First-principles data

Crystal	Space group	Case	Method	Remark	Result
adsorbed MoF$_6$ on β-Si$_3$N$_4$(0001) with surface densities of 6.0 nm⁻² NH$_2$ and 6.0 nm⁻² NH	-	coverage 0.67 × 10¹⁴ cm⁻², molecular state	r²SCAN+rVV10	not checked against measurements; the gap nearly closes, so it's sensitive to the cell and method; at best metastable, as a reacted form is lower in r2SCAN+rVV10	adsorption energy (negative if bound) -1.09 eV
molybdenum	Im$\bar{3}$m, cubic	under (112)[$\bar{1}$$\bar{1}$1] shear, all other stress components relaxed	r²SCAN	this method missed its lab check	ideal shear strength τ$_{max}$ (first peak of true stress vs. strain) 16.5 GPa; normalized ideal shear strength τ$_{max}$/G 0.122
aqueous cleavage of the Ge-O bond of Ge(GeH3)3-OH (a cluster model of germanium) by H2O2 (keeping its O-O bond)	-	plus 3 explicit H2O, etchant conc. 1 M, proceeding associatively	ωB97M-V/SMD//B3LYP-D4	this method missed its lab check	ΔG‡ component at 25 °C from the electronic energy in vacuum 17.8 kJ mol⁻¹; continuum solvation term of the activation Gibbs energy ΔG‡ at 25 °C 27.8 kJ mol⁻¹; contribution of the zero-point energy change to the free energy of activation at 25 °C -2.0 kJ mol⁻¹; thermal enthalpy contribution to the Gibbs free energy of activation at 25 °C -4.7 kJ mol⁻¹; -TΔS term in the Gibbs free energy barrier at 25 °C 65.5 kJ mol⁻¹
gas-phase dissociation Pd(allyl)⁺ → Pd⁺ + allyl	-	-	ωB97M-V//ωB97X-D3(BJ)	not checked against measurements	ΔE$_{diss}$(0 K) 3.41 eV
SiO$_2$ on (001)-oriented Si	-	Si atom (bonded to 1 O at 1.64 Å and 3 Si at 2.40 to 2.58 Å; 1.3 Å from the defect's centre; 0.6 Å into the Si from the interface) at an O vacancy (charge 0; 0.3 Å into the Si from the interface) in a stack	PBEsol ΔSCF on HSE06 geometries	atoms' shifts narrowly missed their lab check; one small model of the interface; the frozen core made Si's shifts 12% too large in test molecules	Si 2p BE shift vs. the same atom without the defect -0.64 eV; Si 2p binding-energy shift excluding final-state screening, vs. the same atom with no defect -0.20 eV; final-state (screening) contribution to the Si 2p binding energy shift relative to the same atom in the defect-free structure -0.44 eV
InGaZnO$_4$ with an amorphous structure	-	O atom (bonded to 1 In and 2 Ga; 3.48 Å from the defect) at interstitial H (charge -1; as a hydroxyl; nearest metals Ga at 2.5 Å, Ga at 2.7 Å, In at 2.8 Å, Ga at 3.2 Å and Zn at 3.2 Å)	HSE06 on r²SCAN geometries	such values missed their lab check; a learned potential made the glass; it may ionize in a larger cell; metals trap two of the electrons, and in HSE06 such forms are almost never as stable as charge +1; includes a lasting rearrangement of the glass	oxygen-17 quadrupolar coupling C_Q 5.28 MHz
gas-phase dissociative electron attachment e⁻ + WCp(NO) → W(NO)⁻ + Cp	-	-	B2GP-PLYP-D3(BJ)//ωB97X-D3(BJ)	not checked against measurements; a ground state's spin is unsure	thermodynamic threshold energy at 0 K 2.74 eV
clean Si(001)-2×1	-	reaction Si2H6(g) → SiH3* + SiH3* (dissociative adsorption; the two halves go to the two atoms of one dimer) at whichever two nearby dimer atoms give the lowest path (bare Si and bare Si), 2.36 nm² cell	RPBE//r²SCAN+rVV10	r2SCAN+rVV10 missed its lab check on barriers; a lower path may exist	activation barrier relative to the adsorbed state 0.53 eV; energy of the transition state above the separated reactants 0.67 eV; reverse barrier height E$_b$,rev 2.42 eV; max(E$_j$ − E$_i$) over all states i and later states j of the reaction path 0.67 eV
N$_2$H$_4$(ads) → NH$_2$NH(ads) + H(ads) on Rh(111) at a CH$_2$CHCH$_2$ precoverage of 3.0 nm⁻²	-	surface cell area 1.01 nm²	harmonic transition-state theory on rev-vdW-DF2	this method missed its lab check on clean surfaces' barriers	log10 of the forward rate constant in s⁻¹ at 200 °C 7.1; log10 of the forward rate constant in s⁻¹ at 300 °C 8.0; log10 of the forward rate constant in s⁻¹ at 400 °C 8.6; log10 of the reverse rate coefficient in s⁻¹ per surface site at 300 °C, for unit coverages of the reacting species 4.1
2H-molybdenum disulfide	P6$_3$/mmc, hexagonal	$\mathrm{H_{i}}$ center	DD-RSH-CAM	not checked against measurements	most positive stable charge 1 e; q$_{min}$ (lowest stable charge state) -1 e
α-cristobalite SiO2(101) with 4.9 single silanols per nm²	-	etch step (*O)2Si(OH)2 + H2O(g) + H2O(g) → (*O)Si(OH)3 + *OH + H2O(g) (H2O breaking the Si-O back bond, with a second H2O as the proton's relay; once the site has reacted with 1 H2O), 1.63 nm² cell	HSE06-D3(BJ)//r²SCAN+rVV10	not checked against measurements	co-adsorption energy of both molecules before reaction (negative if bound) -1.39 eV; net reaction energy including product desorption, relative to the separated reactants -0.13 eV; E$_{rxn}$ at the best site found, isolated reactants to isolated products -0.28 eV; energy of reaction from the isolated reactants to the adsorbed products, without desorption -0.76 eV; ΔE$_{des}$ of the gaseous product 0.63 eV
monoclinic zirconia	P2$_1$/c, monoclinic	$\mathrm{Rh_{Zr}}$ center	DD-RSH-CAM	-	nearest-neighbor Rh-O distance (charge state +5) 1.84 Å; displacement of Rh from the lattice site in charge state +5 0.33 Å; nearest-neighbor Rh-O distance (charge state +3) 1.85 Å; displacement of Rh from the lattice site in charge state +3 0.44 Å; nearest-neighbor Rh-O distance (charge state +1) 1.92 Å; displacement of Rh from the lattice site in charge state +1 0.33 Å